When KZnBe3F9 (P-6c2) is calculated with DFT-HSE06, the calculated smallest direct gap is 8.84 eV.
When A-type neodymium oxide is calculated with DFT-HSE06 (remark: 4f levels left out), the calculated smallest direct gap is 5.67 eV. When Nd2O3 (C-form, Ia-3) is measured, the optical gap is 4.0 eV (film, 298 K, UV absorption edge).
We ran DFT-HSE06 on K2Pb2Ge2O7 (P-3) and found that its calculated smallest direct gap is 4.38 eV.
We ran r2SCAN+rVV10 on Zn2TiO4 (P4322) and found that its calculated smallest direct gap is 2.77 eV. In experiments on Zn2TiO4 (cubic inverse spinel, Fd-3m), the optical gap is 3.56 eV (direct Tauc plot, phase assigned within multiphase powder, diffuse reflectance Tauc plot).